Calculated properties

Formula & System & Theory & Remark & Electron affinity χ [eV] \\
\hline
SSeZr & nanosheet, under an in-plane biaxial strain of +3% & rSCAN & doubtful & 5.0 \\
GeTe (germanium monotelluride) & nanosheet, under an in-plane biaxial strain of -1.5% & SCAN & - & 3.6 \\
ClITl2 & nanosheet & rSCAN & doubtful & 2.6 \\
S8Sn2TiZr & nanosheet, under an in-plane biaxial strain of -1.5% & HSE06 & - & 6.1 \\
MoSe3TeW & nanosheet & optB88-vdW & doubtful & 4.3 \\
CaI2 (calcium diiodide) & nanosheet, cell parameters taken from PbI2 & vdW-DF-cx & - & 2.6 \\
GeS (germanium(II) sulfide) & nanosheet & r2SCAN & - & 3.3 \\
P & sheet & PBE & - & 4.1 \\
CdI2 (cadmium(II) iodide) & nanosheet & HSE06 & - & 3.4 \\
HfS2 (hafnium disulphide) & nanosheet & PW91 & - & 5.2 \\
MoO6W & nanosheet, under an in-plane biaxial strain of -1.5% & PBEsol & doubtful & 7.2 \\
InS2Se2Ta & nanosheet & PBEsol & doubtful & 5.3 \\
MoS2Se2W & nanosheet & rev-vdW-DF2 & - & 4.1 \\
Mo2SSe3 & nanosheet, under an in-plane biaxial strain of +0.75% & PBEsol & doubtful & 3.8 \\
SSeTi & nanosheet, cell parameters taken from SnSSe & PBE & doubtful & 5.4 \\
PbSn3O4 & sheet, +2.4% uniaxial strain along a shortest lattice vector & HSE06@PBE & doubtful & 2.0 \\
Bi4Se3Te3 & nanosheet & PBEsol+D3 & - & 5.0 \\
Bi2MnTe4 & nanosheet & SCAN & - & 4.1 \\
S3SeW2 & nanosheet, +4% uniaxial strain along the shortest lattice vector & r2SCAN & doubtful & 3.9 \\
Se3TeW2 & nanosheet, under an in-plane biaxial strain of +1% & r2SCAN+rVV10 & doubtful & 4.0 \\
As2Se3 (arsenic(III) selenide) & nanosheet, in-plane uniaxial ε = +2.4%, ⊥ shortest lattice translation & PBE0@PBE & - & 4.1 \\
PtSSe & nanosheet, under an in-plane biaxial strain of -3% & BLYP & - & 4.1 \\
As4Se4BrClI2 & sheet, +2.25% uniaxial strain along a shortest lattice vector & PBE & doubtful: the k-points may have missed a band edge, or a crossing of bands & 4.1 \\
InGaSe2 & sheet & HSE06@PBE & doubtful & 4.2 \\